RPBE predicts that H-decorated Σ7 (21-30)[0001] STGB of HCP Ru (with 1.64 solute atoms per square nanometre) (remark: the same calculation in r2SCAN missed its lab check) has a segregation energy from its most stable site in bulk Ru (negative if bound) (most stable site) of -0.27 eV.